Calculated properties

Q: What does GFN1-xTB (tight binding) give for BN [Fmm2, No. 42] (+2.4% biaxial strain in the (010) plane)?
A: The lowest optical phonon at the zone centre (negative if imaginary) is 654.9 cm⁻¹.

Q: What does PBE give for GeSi5C6 [P3m1] (-3% biaxial strain in the (0001) plane)?
A: The lowest optical phonon at the zone centre (negative if imaginary) is 115.6 cm⁻¹.

Q: What does LDA give for In₂GaPAs₂ [Imm2, No. 44]?
A: The lowest optical phonon at the zone centre (negative if imaginary) is 54.24 cm⁻¹.

Task: estimate the PBE result for cubic diamond (C) (+1% biaxial strain in the (111) plane, other dimensions held).
Answer: lowest optical phonon at the zone centre (negative if imaginary) 1262 cm⁻¹

Q: What does MACE-MPA-0 (machine-learned potential) give for RuNb₃O₈ [Immm, No. 71]?
A: The lowest optical phonon at the zone centre (negative if imaginary) is 77.49 cm⁻¹.

Q: What does SevenNet-l3i5 (machine-learned potential) give for ZrNbN₂ [P4/mmm, No. 123] (-2.4% biaxial strain in the (110) plane)?
A: The lowest optical phonon at the zone centre (negative if imaginary) is 104.4 cm⁻¹.

Task: estimate the PET-OMat-S (machine-learned potential) result for In₄AlSb₄As [Imm2, No. 44].
Answer: lowest optical phonon at the zone centre (negative if imaginary) 33.52 cm⁻¹

Task: estimate the LDA result for B₂NP [R3m, No. 160] (+3% biaxial strain in the (0001) plane).
Answer: lowest optical phonon at the zone centre (negative if imaginary) 290.9 cm⁻¹